ωB97X-D3(BJ) predicts that the product complex of the gas-phase ligand exchange Co(acac)2 + Si2H6 → CoH(acac) + CH3C(O)CHC(CH3)OSiH2SiH3 (quartet; acac: acetylacetonate) has a Co-O distance (bond that the reaction breaks) of 2.09 Å, a Co-O Mayer bond order (bond that the reaction breaks) of 0.23, a Si-H distance (bond that the reaction breaks) of 5.05 Å, a Si-H Mayer bond order (bond that the reaction breaks) of 0.00, a Co-H distance (bond that the reaction forms) of 1.60 Å and a Co-H Mayer bond order (bond that the reaction forms) of 0.97.